Simulation summary

| Compound | Space group | Theory | Calculated band gap [eV] |
|---|---|---|---|
| PtV$_5$ | No. 2 | r²SCAN | 0.00 |
| Ge$_3$C | No. 186 | r²SCAN+rVV10 | 0.00 |
| AlAgTi | No. 71 | AM05 | 0.00 |
| ZnBa$_2$O$_2$ClBr | No. 107 | r²SCAN | 2.00 |